Relaxed structures from a DFT study of the aqueous cleavage of the Ta-O bond of TaO(OH)2-OTaO(OH)2 (a cluster model of Ta2O5) by H3PO4; no further explicit waters

They can include metastable forms and fragments. Learned potentials proposed many of the starting structures.

The reactants' complex (7 H, 11 O, 1 P and 2 Ta atoms, singlet), relaxed in B3LYP-D4 in a continuum of water:
21
pbc="F F F"
O 0.272 2.3 -0.552
Ta 0.901 1.128 -1.73
O 1.87 1.983 -3.146
O -0.611 0.216 -2.421
O 1.972 -0.149 -0.74
Ta 2.072 -1.511 0.614
O 3.438 -1.089 1.888
O 0.494 -1.585 1.415
O 2.473 -3.202 -0.191
O -3.852 0.569 1.494
P -2.461 0.331 0.773
O -1.621 1.62 1.078
O -1.923 -0.84 1.651
O -2.59 0.036 -0.68
H 2.079 2.929 -3.214
H -1.414 0.122 -1.826
H -0.943 -1.122 1.53
H 1.878 -3.969 -0.225
H -4.436 1.205 1.045
H -0.89 1.878 0.418
H 3.294 -0.849 2.818

The products' complex (7 H, 11 O, 1 P and 2 Ta atoms, singlet), relaxed in B3LYP-D4 in a continuum of water:
21
pbc="F F F"
O 0.957 -1.879 1.536
Ta 2.067 -0.346 1.071
O 1.279 1.277 1.663
O 3.83 -0.465 1.808
O 2.108 -0.371 -0.698
Ta -1.856 1.621 -0.555
O -2.361 2.123 -2.149
O -0.321 2.675 -0.041
O -3.277 1.951 0.678
O 0.205 -1.33 -2.201
P -1.114 -1.612 -1.389
O -2.198 -2.079 -2.275
O -0.8 -2.674 -0.27
O -1.427 -0.286 -0.603
H 0.735 1.858 1.072
H 4.638 -0.63 1.296
H 0.131 3.303 -0.627
H -4.157 2.289 0.448
H 0.968 -0.951 -1.656
H 0.733 -2.082 2.459
H -0.141 -2.392 0.435

An intermediate (7 H, 11 O, 1 P and 2 Ta atoms, singlet), relaxed in B3LYP-D4 in a continuum of water:
21
pbc="F F F"
O -0.798 1.829 -1.367
Ta 0.833 2.32 -0.862
O 0.759 3.975 0.106
O 1.963 2.53 -2.398
O 1.52 0.947 0.265
Ta 1.265 -0.841 1.013
O 1.706 -0.707 2.705
O 2.86 -1.622 0.238
O 0.466 -2.856 0.755
O -3.242 -0.723 1.398
P -2.066 -1.011 0.37
O -2.351 -0.133 -0.892
O -2.053 -2.476 0.088
O -0.748 -0.522 1.009
H -0.053 4.456 0.336
H 1.714 2.337 -3.316
H 2.885 -1.936 -0.68
H 0.992 -3.519 0.278
H -3.431 0.219 1.559
H -0.495 -2.928 0.467
H -1.725 0.662 -1.07

An intermediate (7 H, 11 O, 1 P and 2 Ta atoms, singlet), relaxed in B3LYP-D4 in a continuum of water:
21
pbc="F F F"
O 0.109 2.865 -0.706
Ta -0.751 1.574 -1.763
O -2.641 1.732 -1.575
O -0.313 1.88 -3.589
O -0.212 -0.046 -1.148
Ta 0.124 -1.526 0.295
O 0.418 -2.859 1.571
O 1.119 -2.429 -1.088
O -1.738 -1.969 0.048
O -0.373 -0.001 1.703
P 1.047 0.631 1.832
O 1.792 -0.33 0.85
O 1.158 2.092 1.557
O 1.601 0.412 3.308
H -3.15 1.539 -0.771
H 0.128 1.266 -4.199
H 1.349 -2.031 -1.942
H -2.353 -1.41 -0.451
H 0.565 -3.508 2.268
H 1.593 -0.513 3.611
H 0.527 2.631 0.187

An intermediate (7 H, 11 O, 1 P and 2 Ta atoms, singlet), relaxed in B3LYP-D4 in a continuum of water:
21
pbc="F F F"
O 0.09 2.873 -0.58
Ta -0.789 1.937 -1.796
O -2.615 2.504 -1.86
O 0.008 2.195 -3.517
O -0.668 0.088 -1.261
Ta -0.143 -1.252 -0.013
O 0.418 -2.841 1.532
O 0.927 -2.323 -1.169
O -1.808 -2.167 0.103
O -0.439 -0.084 1.665
P 1.053 0.391 1.898
O 1.649 -0.391 0.668
O 1.143 1.941 1.631
O 1.638 0.091 3.224
H -3.035 3.14 -1.258
H 0.82 2.694 -3.699
H 1.874 -2.526 -1.17
H -2.181 -2.835 0.697
H -0.049 -2.798 2.383
H 1.363 -2.918 1.749
H 0.741 2.281 0.771

An intermediate (7 H, 11 O, 1 P and 2 Ta atoms, singlet), relaxed in B3LYP-D4 in a continuum of water:
21
pbc="F F F"
O -0.339 -0.183 -2.931
Ta 1.228 0.462 -2.423
O 1.463 2.219 -3.143
O 2.632 -0.674 -3.055
O 1.211 0.511 -0.495
Ta 0.342 0.163 1.166
O -0.811 -0.17 3.111
O 1.591 -1.107 1.85
O 0.781 1.779 2.061
O -0.875 -1.449 0.628
P -2.149 -0.625 0.193
O -1.519 0.79 0.506
O -3.417 -0.95 0.883
O -2.355 -0.766 -1.363
H 0.799 2.718 -3.647
H 2.513 -1.52 -3.516
H 1.501 -2.045 2.073
H 0.441 2.283 2.815
H -1.06 -1.087 3.32
H -0.409 0.195 3.917
H -1.566 -0.543 -1.951

The products' complex (7 H, 11 O, 1 P and 2 Ta atoms, singlet), relaxed in B3LYP-D4 in a continuum of water:
21
pbc="F F F"
O -0.359 -0.288 -2.425
Ta 1.434 -0.076 -2.029
O 1.713 1.569 -1.179
O 2.514 -0.138 -3.586
O 1.993 -1.423 -0.852
Ta -0.09 0.211 1.852
O -0.51 0.374 3.54
O 1.324 -1.131 1.698
O 0.971 1.779 1.35
O -1.426 -1.239 1.055
P -2.394 -0.257 0.324
O -1.692 1.07 0.749
O -3.846 -0.341 0.961
O -2.567 -0.469 -1.144
H 1.442 1.765 -0.231
H 2.199 -0.29 -4.493
H 1.626 -1.696 2.425
H 1.026 2.592 1.875
H -3.882 -0.221 1.927
H 1.784 -1.426 0.13
H -1.259 -0.365 -1.947
